Crystal	Symmetry	Method	Mean atomic volume [Å³/atom]
Ti4Ta3CrN6	C2/m	DFT (r2SCAN)	11
MoReS4	C2/m	r²SCAN+D3(BJ)	18
Zr3NiLi2Al3	P-62m	DFT-PBEsol	17
Ni2Cu7	P-31m	PET-OMat-S (machine-learned potential)	12